Calculations on Au$_4$S$_4$IBr$_3$ in P1 with PET-MAD-S 1.6+D3(BJ) (machine-learned potential) yield a formation energy per atom of -0.24 eV/atom.
Calculations on AgInSn in P6$_3$mc with r2SCAN+rVV10 yield a formation energy per atom of 0.06 eV/atom.
With MACE-MPA-0 (machine-learned potential), we obtain for MgZrGa2 in P4/mmm a formation energy per atom of -0.46 eV/atom.
Calculations on Hf$_2$TaMoC$_4$ in I4/mmm with PET-OMat-S (machine-learned potential) yield a formation energy per atom of -0.65 eV/atom.
With r2SCAN+D3(BJ), we obtain for KAg$_2$InCl$_6$ in R-3 (remark: doubtful: it includes the strain energy of another functional's geometry) a formation energy per atom of -1.30 eV/atom.
Calculations on wurtzite beryllium telluride in P6$_3$mc with MACE-MPA-0 (machine-learned potential) yield a formation energy per atom of -0.39 eV/atom.
Calculations on PbAsO$_2$I in Cmcm with rSCAN yield a formation energy per atom of -1.16 eV/atom.
Calculations on stannic oxide (SnO$_2$) in I-4 with r2SCAN meta-GGA yield a formation energy per atom of -1.39 eV/atom. In the lab, SnO2 (rutile, P42/mnm) shows a formation enthalpy of -138.8 kcal/mol.
Calculations on Zr$_6$Al$_2$P in P-62m with rMS-RPBEl yield a formation energy per atom of -0.63 eV/atom.
Calculations on CdZn$_6$O$_7$ in R3m with GAM (remark: doubtful: it includes the strain energy of another functional's geometry) yield a formation energy per atom of -1.19 eV/atom.
With r2SCAN meta-GGA, we obtain for YPdAl$_2$ in Cmcm a formation energy per atom of -0.85 eV/atom.
With r2SCAN+D3(BJ), we obtain for BiSb3Te4S2 in Pm a formation energy per atom of -0.25 eV/atom.